formula  system  method  remark  shortest bond from adsorbate P to surface O [angstrom]  min. d(H···F), H-bond with surface O-H as the donor [angstrom]  largest change in P–F bond distance upon adsorption [angstrom]
PF<sub>5</sub> adsorbed on the hydroxylated α-Al<sub>2</sub>O<sub>3</sub> (0001) surface (15.3 bridging OH nm⁻²)  coverage 0.73 per nm², intact  r2SCAN+rVV10  at best metastable, as a reacted form is lower in r2SCAN+rVV10; a bond of the surface opens  1.78  1.88  0.091